Formula & Symmetry & Method & Remark & Energy of mixing from Sr2TiNbO6 and Ba2TiNbO6 in the P4/mmm structure [meV/atom] \\
\hline
BaSrTiNbO6 & Pmmm & rSCAN & doubtful: it includes the strain energy of another functional's geometry & 2.291 \\